1. individual tungsten atom adsorbed on the (111) surface of silver under an equibiaxial compressive strain of 1.5%: PBEsol (remark: not checked against measurements) adatom migration barrier for hopping in the most favourable direction 0.031 eV